DFT results

We ran optB88-vdW on rev-vdW-DF2 geometries on an ordered monolayer of the thiol C10H5F17S (R-SH → RS* + H*, R = 1H,1H,2H,2H-perfluorodecyl, H* on a surface anion) on bare α-Al2O3(1-102) (3.08 molecules per nm², 3 per cell) (remark: not checked against measurements) and found that its monolayer formation energy per molecule from the uncoated substrate and the vapor (negative values favorable) is -2.50 eV.
When an ordered monolayer of the alcohol C8H18O (R-OH → RO* + ½ H2, R = octyl) on clean Ta(110) single-crystal surface (molecules packed at 4.35 per nm², 1 to a cell) is calculated with r2SCAN+rVV10 on rev-vdW-DF2 geometries (remark: not checked against measurements), the monolayer formation energy per molecule from the uncoated substrate and the vapor (negative values favorable) is -2.98 eV and the work function of the bare surface is 5.01 eV.
When an ordered monolayer of the carboxylic acid C5H10O2 (R-COOH → RCOO* + ½ H2, R = butyl) on clean Rh(111) single-crystal surface (molecules packed at 4.02 per nm², 1 to a cell) is calculated with r2SCAN+rVV10 on rev-vdW-DF2 geometries (remark: not checked against measurements), the monolayer formation energy per molecule from the uncoated substrate and the vapor (negative values favorable) is -1.30 eV and the work function of the bare surface is 5.25 eV.
We ran BEEF-vdW on rev-vdW-DF2 geometries on an ordered monolayer of the sulfonic acid C8H18O3S (R-SO3H → RSO3* + H*, R = octyl, H* on a surface anion) on rutile SnO$_2$, clean (110) surface (molecules packed at 3.11 per nm², 2 to a cell) (remark: not checked against measurements; sensitive to the slab's thickness) and found that its monolayer formation energy per molecule from the uncoated substrate and the vapor (negative values favorable) is -2.69 eV.
We ran rev-vdW-DF2 on an ordered monolayer of the thiol C12H26S (R-SH → RS* + H*, R = dodecyl, H* on a surface anion) on bare tetragonal SrTiO3(001), SrO-ended (molecules packed at 4.95 per nm², 3 to a cell) (remark: not checked against measurements; protons moved, so the layer isn't quite the equation's product) and found that its monolayer formation energy per molecule from the uncoated substrate and the vapor (negative values favorable) is -2.08 eV and its area-normalized reaction energy with respect to the uncoated substrate and the vapor (negative values favorable) is -10.3 eV/nm².